r2SCAN run on Sr2RhZn (R3m) finished: DOS within ~0.2 eV of EF = 0.702 states/eV per atom, isotropically averaged Drude plasma energy = 4.085 eV, Drude ħω_p (ab-plane component) = 4.239 eV, c-axis unscreened plasma energy = 3.759 eV, direction-averaged ρλ = 16.25 10⁻¹⁶ Ω m², in-plane ρλ product = 14.92 10⁻¹⁶ Ω m²
PBEsol run on TiV₃O₆ (R3, #146) finished: DOS within ~0.2 eV of EF = 0.496 states/eV per atom, spin polarization near the Fermi level = 52.56 %, largest local spin magnetic moment μ_spin = 1.166 Bohr magnetons